DFT results

CoAgSb2 (space group P-3m1), (10-10) surface, 7.0 Å film
functional: DFT (PBEsol)
remark: doubtful: it includes the strain energy of another functional's geometry
surface energy: 0.98 J/m^2

Mg2GeSiN4 (space group Pc)
functional: DFT (LDA)
remark: doubtful: it includes the strain energy of another functional's geometry
formation enthalpy: -1.16 eV atom⁻¹

dimolybdenum nitride (space group R-3m), (11-20) surface, thickness t = 5.8 Å
functional: RPBE
electronic density of states near the Fermi level (within about 0.2 eV): 0.693 states/eV per atom

In3Ga2Sb2As3 (space group Cm), neutral H interstitial, 30-atom cell
functional: DFT (PBE)
greatest distance moved by any host atom: 0.514 Å

ZnO (space group F-43m), neutral F interstitial, 32-atom cell, Zn-rich
functional: revPBE
remark: doubtful: it includes the strain energy of another functional's geometry
ΔE_f: 0.65 eV

Pt2Se3S, sheet
functional: DFT (PBE)
EA: 4.42 eV

rhombohedral bismuth triselenide (space group R-3m), freestanding sheet, 2-layer stack
functional: DFT (PBE)
EA: 5.08 eV

HfSeTe, point defect Cl_Te in a sheet, 25% Cl-doped
functional: MS2
remark: doubtful
electronic density of states near the Fermi level (within about 0.4 eV): 0.312 states/eV per atom

Ge5SSe2Te2 (space group Cm), (010) surface, thickness t = 4.0 Å
functional: DFT (LDA)
VBM depth below vacuum: 5.15 eV

ordered Zr0.25Ti0.75O2 (space group Pm)
functional: DFT (PBE)
calculated energy gap: 2.81 eV

nickel monoaluminide, (110) surface slab, about 14 Å thick, with magnesium in place of the outermost aluminum
functional: DFT (LDA)
electronic density of states near the Fermi level (within about 0.2 eV): 0.448 states/eV per atom

TaSiC2 (space group P3m1), point defect P_C (site 1 of 6), 1 out of 24
functional: MACE-MPA-0 (machine-learned potential)
energy of substitution: 0.72 eV

wurtzite zinc(II) selenide, (10-10) surface, thickness t = 3.4 Å
functional: DFT (LDA)
remark: doubtful: it includes the strain energy of another functional's geometry
surface energy: 0.41 J/m^2
measured: ZnSe (F-43m): surface energy 0.6 J/m² ((110) face, fracture energy, fracture experiments)

ordered CoGe0.5Si0.5 (space group P21), (001) surface, thickness t = 13.7 Å
functional: DFT (PBE)
workfunction: 4.50 eV

Co2Fe3 (space group I4/mmm), (001) surface, thickness t = 21.1 Å
functional: DFT (PBEsol)
workfunction: 4.07 eV

MnBi (space group P63/mmc), (10-10) surface, 3.7 Å film
functional: DFT (PBE)
workfunction: 4.15 eV

Ge2SiN4 (space group P21/m)
functional: MACE-MPA-0+D3(BJ) (machine-learned potential)
mean atomic volume: 11.7 Å³ per atom

AlTlPAs (space group P3m1), (11-20) surface, thickness t = 8.2 Å
functional: DFT (PBE)
VBM depth below vacuum: 5.31 eV

ScAlIn2O6 (space group R3)
functional: PW91
mean atomic volume: 11.7 Å³ per atom

strontium carbonate (space group Pnma), (110) surface, thickness t = 5.6 Å
functional: PBE0@PBE
calculated energy gap: 6.00 eV

Cs6KRbBr4I4 (space group C2/m)
functional: SevenNet-0+D3(BJ) (machine-learned potential)
remark: doubtful: it relaxed to a cell whose proportions differ from the given one's by over 8%
formation enthalpy: -1.91 eV atom⁻¹

Nb5TaN6 (space group P-62m)
functional: PET-OMAD-S (machine-learned potential)
incompressibility: 298 GPa

ordered Mg0.5Zn0.5F2 (space group Cmmm), (100) surface, thickness t = 16.8 Å
functional: DFT (PBE)
VBM depth below vacuum: 8.89 eV

PtHfS4 (space group C2/m), freestanding sheet, 1-layer
functional: rev-vdW-DF2
VBM depth below vacuum: 6.26 eV

SrHfRu2Ge2 (space group Pmn21), (100) surface, 8.8 Å film
functional: DFT (PBE)
calculated energy gap: 0.00 eV

ordered InP0.5As0.5 (space group R3m), (11-20) surface, thickness t = 10.6 Å
functional: PBEsol+D3
VBM depth below vacuum: 4.98 eV

ordered Ge2.5Si0.5N4 (space group Pm), point defect Se_N (site 2 of 8), 1 out of 16
functional: PET-OMat-S+D3(BJ) (machine-learned potential)
energy of substitution: 3.19 eV

AuPdSn2 (space group P-3m1)
functional: DFT (PBE)
electronic density of states near the Fermi level (within about 0.2 eV): 0.376 states/eV per atom
avg. Fermi velocity v_F: 9.016 10⁵ m/s

InNa3 (space group I4/mmm)
functional: DFT (PBEsol)
electronic density of states near the Fermi level (within about 0.4 eV): 0.487 states/eV per atom

Cu2SSe (space group P3m1)
functional: DFT (LDA)
electronic density of states near the Fermi level (within about 0.4 eV): 0.361 states/eV per atom

NbMoS4 (space group Cm), sheet, 2 layers
functional: PBE+D3(BJ)
cleaving energy: 0.59 J/m^2

rock-salt LiCl (space group Fm-3m), neutral Li interstitial, 54-atom cell, Li-rich
functional: vdW-DF
ΔE_f: 3.23 eV